First-principles data

## indium gallium phosphide In3GaP4 in P-43m
DFT-PBE results
energy of mixing ΔE_mix (reference states: InP and GaP, both in space group F-43m): 13.80 meV/atom

## luzonite-type InGa3P4 in P-43m
DFT (LDA) results
remark: doubtful: it includes the strain energy of another functional's geometry
energy of mixing ΔE_mix (reference states: InP and GaP, both in space group F-43m): 22.00 meV/atom